Task: estimate the GGA-PBEsol result for a neutral Ni vacancy (site 1 of 4) in Sc3Ni8Sn (Cm) (36-atom cell).
Answer: density of states within about 0.4 eV of the Fermi level 0.870 states/eV per atom

Q: What does MS-PBEl give for Pt2Te3 (R-3m)?
A: The density of states within about 0.4 eV of the Fermi level is 0.313 states/eV per atom.

Q: What does SOGGA give for TiW2MoAl12 (Pmm2)?
A: The density of states within about 0.4 eV of the Fermi level is 0.412 states/eV per atom.

Q: What does r²SCAN+D3(BJ)-ATM give for a neutral aluminum-site vacancy (next to 4 Al, 2 B and 8 Ru) in Ru4Al3B2 (P4/mmm) (supercell of 36 atoms)?
A: The density of states within about 0.4 eV of the Fermi level is 0.373 states/eV per atom.

Q: What does r²SCAN+rVV10 give for platinum replacing ruthenium in Ru2Cl5I (Amm2) (sublattice concentration 1/8)?
A: The density of states within about 0.4 eV of the Fermi level is 0.571 states/eV per atom.

Q: What does rVV10 give for Ta2Se (P4/nmm)?
A: The density of states within about 0.4 eV of the Fermi level is 0.624 states/eV per atom.

Task: estimate the r²SCAN result for Y2Pt9Sb (P4/mmm).
Answer: density of states within about 0.4 eV of the Fermi level 0.467 states/eV per atom

Q: What does GGA-PBEsol give for PdPtGe (P31m)?
A: The density of states within about 0.4 eV of the Fermi level is 0.227 states/eV per atom.

Task: estimate the GGA-PBEsol result for neutral antisite silver on the chromium sublattice in Ag2NiCr2Se6 (C2/m) (supercell of 33 atoms).
Answer: density of states within about 0.4 eV of the Fermi level 0.456 states/eV per atom, spin polarisation near the Fermi level 8.65 %, net spin moment of the cell 2.411 μB and largest spin moment on one atom 2.706 μB

Task: estimate the rev-vdW-DF2 result for neutral antisite germanium on the scandium sublattice in La3Sc2Ge3 (P6_3/mcm) (supercell of 32 atoms).
Answer: density of states within about 0.4 eV of the Fermi level 0.858 states/eV per atom

Task: estimate the GAM result for lead replacing aluminum (6-fold site) in Y3Ag2Al7 (C2/m) (sublattice concentration 1/21).
Answer: density of states within about 0.4 eV of the Fermi level 0.351 states/eV per atom

Task: estimate the GGA-PBEsol result for hafnium replacing tantalum in Ta2WMo2Si3 (C2/c) (sublattice concentration 1/8).
Answer: density of states within about 0.4 eV of the Fermi level 0.503 states/eV per atom

Task: estimate the WC result for Sr2Cu4GeAs3 (C222).
Answer: density of states within about 0.4 eV of the Fermi level 0.311 states/eV per atom

Task: estimate the r²SCAN+D3(BJ) result for Nb2Mo2S7Se (P3m1).
Answer: density of states within about 0.4 eV of the Fermi level 0.354 states/eV per atom

Q: What does LDA (VWN) give for La4PtPd3 (Pmm2)?
A: The density of states within about 0.4 eV of the Fermi level is 0.769 states/eV per atom.

Task: estimate the HSE12 result for hafnium replacing tungsten in χ-WCo3 (sublattice concentration 1/6).
Answer: density of states within about 0.4 eV of the Fermi level 0.335 states/eV per atom and spin polarisation near the Fermi level 28.32 %